Pd3PtSi4Sr2 (P-4m2)
functional: r²SCAN
field gradient Vzz (Pt): 4.43 ×10²¹ V/m²
field gradient's asymmetry (Pt): 0.00

ordered IrGa0.5Al0.5 (P4/mmm)
functional: r²SCAN
field gradient Vzz (Ir): -0.48 ×10²¹ V/m²
field gradient's asymmetry (Ir): 0.00
quadrupole coupling size (Ir): 9.48 MHz
highest NQR line (Ir): 4.74 MHz

AuGa5Y (P4/mmm)
functional: r²SCAN
field gradient Vzz (Au): 1.38 ×10²¹ V/m²
field gradient's asymmetry (Au): 0.00
quadrupole coupling size (Au): 18.2 MHz
highest NQR line (Au): 9.12 MHz

FO4OsRb (C2/m)
functional: r²SCAN
field gradient Vzz (Os): 9.01 ×10²¹ V/m²
field gradient's asymmetry (Os): 0.39

F5Hg2Mo (C2/m)
functional: r²SCAN+U
field gradient Vzz (Hg): -16.3 ×10²¹ V/m²
field gradient's asymmetry (Hg): 0.59
quadrupole coupling size (Hg): 153 MHz
highest NQR line (Hg): 80.8 MHz
field gradient Vzz (Mo): -2.67 ×10²¹ V/m²
field gradient's asymmetry (Mo): 0.66

AlIrSr (P4/nmm)
functional: r²SCAN
field gradient Vzz (Ir): -2.42 ×10²¹ V/m²
field gradient's asymmetry (Ir): 0.00

Al5IrPa (P4/mmm)
functional: r²SCAN
field gradient Vzz (Ir): -4.96 ×10²¹ V/m²
field gradient's asymmetry (Ir): 0.00
quadrupole coupling size (Ir): 97.8 MHz
highest NQR line (Ir): 48.9 MHz

CaLa2Mg5 (I4/mmm)
functional: r²SCAN
field gradient Vzz (Ca): 0.29 ×10²¹ V/m²
field gradient's asymmetry (Ca): 0.00
quadrupole coupling size (Ca): 0.290 MHz
highest NQR line (Ca): 0.062 MHz
field gradient Vzz (La): -9.12 ×10²¹ V/m²
field gradient's asymmetry (La): 0.00